| crystal | space group | case | functional | remark | result |
|---|---|---|---|---|---|
| Sc2InN3 | P-3m1 | +2% uniaxial strain along [0001] | PBE | - | effective mass of electrons 0.51 m₀ |
| Al4TiC4 | P-3m1 | +3% uniaxial strain along [1-100], other dimensions held | PET-OMat-S (machine-learned potential) | - | E_strained − E_unstrained 10.33 meV/atom; axial stress under uniaxial loading (tensile positive) 9.459 GPa |
| CoPtAl2 | P4/mmm | - | LDA | - | net spin moment 0.14 μB per atom |
| TiCrO3 | R3c | - | PET-OMat-S (machine-learned potential) | without LO-TO splitting | highest optical phonon frequency at Γ 702 cm^-1 |